First-principles data

According to DFT-r2SCAN, Ba2SrCu2HgO6 in P4/mmm has an atomic volume of 16.5 Å3/atom.